Computed values

Ag (Fm-3m), under [211] uniaxial tensile stress by DFT (r2SCAN) (remark: past the first instability in r2SCAN) => min. Ag-Ag distance at max. stress (neighbors defined at zero strain) 2.81 Å, max. Ag-Ag interatomic distance at max. stress (zero-strain neighbor list) 3.27 Å